Computed values

crystal	symmetry	case	functional	remark	energy of substitution [eV]
Al₃In₅As₂Sb₆	#6	point defect Se_As (next to 3 Al and 1 In), 1 in 4	HSE06 hybrid DFT	doubtful	0.38
alpha-Cr₂Ti	-	point defect Mo_Cr, 1 in 16	TM	-	0.34
CdSiP2	I-42d	Pt substituting for Cd, 1 in 10	HSE06 hybrid DFT	-	0.28
Zn₂Hg₄Se₃Te₃	#6	point defect As_Se (site 1 of 3), 1 in 6	SCAN+rVV10	doubtful: it includes the strain energy of another functional's geometry	0.99
ordered Mg₀.₅Zn₀.₅Zr₂	#123	point defect Ti_Zr (next to 4 Mg and 8 Zr), 1 in 16	DFT (PBEsol)	-	0.25
SnPt₂Ca₂	#12	point defect In_Sn, 1 in 6	DFT (PBEsol)	-	0.35
BiCu	-	point defect Sb_Bi (11-fold site) in a sheet, 1 in 16	DFT (PBEsol)	-	0.02
Ca8As5S	I-4	Sn substituting for As (site 2 of 2), 1 in 10	SOGGA11	-	1.13
K2Sc2As2O	I4/mmm	Ba substituting for K, 1 in 10	r2SCAN+D3(BJ)	-	-1.24
Al₂Ru₃Ta	#123	point defect Hf_Ta, 1 in 4	HSE06 hybrid DFT	-	0.01
LaRu2In2B	P4/mmm	Ga substituting for B, 1 in 4	HSE06 hybrid DFT	doubtful: it includes the strain energy of another functional's geometry	-0.22
GaMo₃Se₃	#176	point defect Pb_Ga, 1 in 4	vdW-DF3-opt2	doubtful: it includes the strain energy of another functional's geometry	0.35
Ta₇Se₁₂	#12	point defect Br_Se (site 2 of 4), 1 in 24	r2SCAN+SOC	doubtful: it includes the strain energy of another functional's geometry	0.80
Zn₆TaTi₂	#191	point defect Ag_Zn, 1 in 18	BEEF-vdW	doubtful: it includes the strain energy of another functional's geometry	0.79
AlNb₂C MAX phase	#194	point defect Ag_Al, 1 in 8	r2SCAN+SOC	doubtful: it includes the strain energy of another functional's geometry	1.64
YbCd	Pm-3m	Sn substituting for Cd, 1 in 16	r2SCAN+rVV10	-	-0.98
Sn₂Sr₃O₇	#63	point defect Br_O (site 1 of 4), 1 in 28	PBEsol+D3(BJ)	doubtful: it includes the strain energy of another functional's geometry	3.90
Sr3Sc4O9	R3	Y substituting for Sr (site 3 of 3), 1 in 6	DFT (PBEsol)	-	0.21
Ti₃SiO₈	#6	point defect Bi_Ti (site 3 of 3), 1 in 6	WC	doubtful: it includes the strain energy of another functional's geometry	8.51
beta-bismuth orthoniobate	-	point defect Au_Nb (site 1 of 2), 1 in 4	SevenNet-0 (machine-learned potential)	-	10.21
Ga₃RhSc₃Si₂	#157	point defect Zr_Sc, 1 in 9	MACE-MPA-0 (machine-learned potential)	-	0.15
La6Sb2AsTe3	P-1	Y substituting for La (next to 2 As, 1 Sb and 3 Te), 1 in 18	DFT (PBEsol)	-	0.37
A15 SnTa₃	-	point defect Mn_Sn, 1 in 8	DFT-LDA	doubtful: it includes the strain energy of another functional's geometry	0.50
magnesium aluminium oxide	#141	point defect As_O, 1 in 16	MACE-MPA-0 (machine-learned potential)	-	9.74